{"compound": "monoclinic HfO2", "space_group": "P21/c", "system": "F on O's site next to a vacancy of O, on the O site with 4 Hf neighbours at a mean 2.20 Å and the O site with 3 Hf neighbours at a mean 2.08 Å, net spin 0 μB at charge -1 and 1 μB at charge -2", "method": "HSE06 hybrid DFT", "remark": "a lower electronic state was found; from an extrapolated curve; such barriers missed their lab check, and real ones can be far lower", "Marcus capture barrier (electron capture at charge -1) [eV]": 0.13}